scandium platinum antimonide ScPt₅Sb (P4/mmm), at 4.5 GPa by DFT (PBEsol) -> D(E) averaged from about 0.2 eV below to about 0.2 eV above E_F 0.151 states/eV per atom